{"formula": "Cs2SrS2O8", "sg": "R-3m", "xc": "r2SCAN meta-GGA", "remark": "doubtful", "hole mass (harmonic mean over directions) [m_e]": 7.683}
{"formula": "Co2Ir3Al4", "sg": "Pmmm", "case": "spins parallel", "xc": "GGA-PBEsol", "largest spin moment on one atom [μB]": 1.680, "density of states within about 0.4 eV of the Fermi level [states/eV per atom]": 0.721, "spin polarisation near the Fermi level [%]": -55.83}
{"formula": "Mg6SnO8", "sg": "#225", "case": "+0.75% biaxial strain in the (001) plane", "xc": "r2SCAN meta-GGA", "volume [Å³ per atom]": 10.4}
{"formula": "Ti2Cu3", "sg": "#139", "case": "-1% biaxial strain in the (001) plane", "xc": "GGA-PBEsol", "calculated band gap [eV]": 0.00}
{"formula": "Mg2PbF6", "sg": "P-31m", "xc": "GGA-PBEsol", "calculated band gap [eV]": 5.11}
{"formula": "MnCu2Zn", "sg": "#123", "case": "-1.5% biaxial strain in the (001) plane, other dimensions held", "xc": "MACE-MPA-0 (machine-learned potential)", "remark": "doubtful: it relaxed to a cell whose proportions differ from the given one's by over 8%", "energy relative to the unstrained cell [meV/atom]": 4.097, "mean in-plane stress, positive in tension [GPa]": -3.461}
{"formula": "PbHg3Se3Te", "sg": "#25", "xc": "GGA-PBEsol", "volume [Å³ per atom]": 32.7}
{"formula": "ZrTa2SnSe8", "sg": "#10", "xc": "r2SCAN+rVV10", "shortest distance from Zr to its first shell of neighbours [Å]": 2.676, "longest distance from Zr to its first shell of neighbours [Å]": 2.688}